Simulation summary

According to RPBE//rev-vdW-DF2, *CH3CH → *CH2CH + *H over Ru(10-15) (remark: not checked against measurements) has a reaction energy for separately adsorbed reactants and products of 0.06 eV.

At the optB88-vdW//rev-vdW-DF2 level, *MoOCl → *MoCl + *O over Mo(321) (remark: this method puts whole depositions too far uphill) shows a reaction energy for separately adsorbed reactants and products of -0.13 eV.